Computed values

Calculations on C15 YNi₂ with revPBE yield a density of states within about 0.4 eV of the Fermi energy of 0.714 states/eV per atom.
Calculations on a N substitutional on O (N_O) in stolzite (PbWO₄) (site fraction 1/16) with r2SCAN+rVV10 yield a total spin magnetic moment of the cell of 0.961 μB and a maximum site-projected spin moment of 0.304 μB.